Calculated properties

crystal; system; functional; remark; result
amorphous Ga-Zn oxide (Ga:Zn = 1:2); "O atom (bonded to 1 Ga and 2 Zn; to 1 Ga and 3 Zn without the defect; 1.57 Å from the defect) at an O vacancy holding two H (charge +2; as one H on metal and a hydroxyl; the missing O was bonded to 2 Ga and 1 Zn; nearest metals Ga at 1.9 Å, Ga at 1.9 Å, Ga at 2.9 Å, Zn at 3.0 Å and Zn at 3.3 Å)"; r²SCAN; "such values missed their lab check; a learned potential made the glass"; "¹⁷O quadrupolar coupling constant C_Q 3.41 MHz; ηQ 0.40"
amorphous In-Ga-O with In:Ga = 1:2; "O atom (bonded to 1 In and 2 Ga; 2.63 Å from the defect) (the higher in coupling of 2 such) at an O vacancy holding two H (charge 0; as two H on metals; the missing O was bonded to 3 Ga; nearest metals Ga at 1.9 Å, Ga at 2.3 Å, Ga at 2.4 Å, Ga at 2.9 Å and Ga at 3.0 Å)"; r²SCAN; "such values missed their lab check; a learned potential made the glass"; "¹⁷O quadrupolar coupling constant C_Q 4.14 MHz; ηQ 0.36"
amorphous indium gallium zinc oxide with an atomic ratio of In:Ga:Zn = 2:3:1; O atom (bonded to 3 Ga at 1.88 to 1.89 Å), defect-free, melt-quenched sample 3; r2SCAN with semicore states; "such values missed their lab check; a learned potential made the glass"; ¹⁷O quadrupolar coupling constant C_Q 5.63 MHz
amorphous indium gallium zinc oxide with an atomic ratio of In:Ga:Zn = 1:4:1; "O atom (of a hydroxyl; neighbours Ga at 1.91 Å (which has 5 O), In at 2.22 Å (5 O), Ga at 2.30 Å (5 O); H at 1.022 Å; 1.02 Å from the defect) at interstitial H (charge +1; as a hydroxyl; nearest metals Ga at 2.3 Å, In at 2.5 Å, In at 2.5 Å, Ga at 2.6 Å and Ga at 2.8 Å)"; LAK on r2SCAN geometries; "such values missed their lab check; a learned potential made the glass; the sign means little, as η is near 1"; "¹⁷O quadrupolar coupling constant C_Q -3.21 MHz; ηQ 0.98"
amorphous Ga-Zn-O with Ga:Zn = 2:1; "O atom (bonded to 1 Ga and 2 Zn; to 1 Ga and 3 Zn without the defect; 2.90 Å from the defect) at an O vacancy holding two H (charge 0; as two H on metals; the missing O was bonded to 2 Ga and 1 Zn; nearest metals Ga at 1.7 Å, Zn at 1.8 Å, Ga at 2.1 Å, Ga at 3.0 Å and Ga at 3.3 Å)"; HSE06 on r2SCAN geometries; "such values missed their lab check; a learned potential made the glass"; ¹⁷O quadrupolar coupling constant C_Q 4.46 MHz
amorphous indium gallium zinc oxide with an atomic ratio of In:Ga:Zn = 3:2:1; "O atom (bonded to 1 In, 1 Ga and 2 Zn; 2.80 Å from the defect) at interstitial H (charge +1; as a hydroxyl; nearest metals Ga at 2.4 Å, Zn at 2.4 Å, Zn at 2.6 Å, In at 2.6 Å and In at 2.7 Å)"; LAK on r2SCAN geometries; "such values missed their lab check; a learned potential made the glass"; ¹⁷O quadrupolar coupling constant C_Q -2.01 MHz
amorphous In-Zn-O with In:Zn = 5:1; "O atom (of a hydroxyl; neighbours In at 2.16 Å (which has 6 O), In at 2.25 Å (5 O); H at 0.981 Å; 0.98 Å from the defect) at interstitial H (charge +1; as a hydroxyl; nearest metals In at 2.6 Å, In at 2.6 Å, In at 2.6 Å, In at 2.8 Å and In at 3.4 Å)"; HSE06 on r2SCAN geometries; "such values missed their lab check; a learned potential made the glass"; "¹⁷O quadrupolar coupling constant C_Q -5.30 MHz; ηQ 0.85"
amorphous indium gallium zinc oxide with an atomic ratio of In:Ga:Zn = 1:2:1; "O atom (bonded to 3 Ga; 3.88 Å from the defect) at an O vacancy holding two H (charge +2; as one H on metal and a hydroxyl; the missing O was bonded to 2 In, 1 Ga and 1 Zn; nearest metals Zn at 2.0 Å, In at 2.2 Å, In at 2.3 Å, Ga at 2.5 Å and In at 3.4 Å)"; r²SCAN; "such values missed their lab check; a learned potential made the glass"; "¹⁷O quadrupolar coupling constant C_Q 4.29 MHz; ηQ 0.53"